Simulation summary

| crystal | space group | system | functional | total magnetic moment per atom [μ_B/atom] |
|---|---|---|---|---|
| V3NiC3 | Cmcm | - | PBE | 0.0 |
| monoclinic Fe1 Mn1 P2 | Cm | - | PBE | 0.1 |
| rhombohedral Ce1 O6 Pb2 Ta1 | R3 | - | LDA | 0.1 |
| tetragonal Ag1 As2 Ca1 Co1 | I-4m2 | biaxially strained by -1.5% in the (001) plane | PBE | 0.0 |
| trigonal Mn2 Ni1 O3 | P-3m1 | - | RPBE | 0.0 |
| monoclinic Co6 Pd1 | C2/m | biaxially strained by -1% in the (100) plane | WC | 1.5 |
| rhombohedral Bi2 Fe1 Mn1 O6 | R3 | biaxially strained by +2% in the (0001) plane | LDA | 0.7 |
| CrNbCN | R3m | - | PBE | 0.5 |
| monoclinic Bi2 Mn1 Se4 | C2/m | (001) plane strained biaxially by -1.5%, remaining dimensions unchanged | r2SCAN | 0.7 |
| cubic Hg1 K1 Mg1 Nd1 | F-43m | - | PBEsol | 1.0 |
| monoclinic Fe1 K4 O3 | C2/m | - | PBE+U | 0.5 |
| tetragonal Co1 Fe3 Ni2 | P4/mmm | biaxially strained by +2% in the (001) plane | r2SCAN | 2.0 |
| tetragonal Cr4 Fe1 O8 Pb1 | I-4m2 | - | PBE+U | 0.3 |
| Ge1 Mn1 P2 Te6 | - | isolated sheet | PBE | 0.1 |
| rhombohedral Mn1 S3 Sb1 | R-3 | biaxially strained by -1.6% in the (0001) plane | r2SCAN+rVV10 | 0.0 |
| orthorhombic Co2 Cr1 P2 Re1 | Pmn21 | - | LDA | 0.3 |